First-principles data

At the PBEsol at r2SCAN's lattice level, an O self-interstitial neighboring a Si-on-Al substitution (O$_\text{i}$–Si$_\text{Al}$) in sapphire (Al$_2$O$_3$) (C1 geometry, q = -3) (remark: may depend on the cell's size and k-points) shows a mean separation of the defect's silicon atom from 3 neighbouring oxygen atoms of 1.771 Å and a d$_{min}$(O–Al) at the defect of 1.773 Å.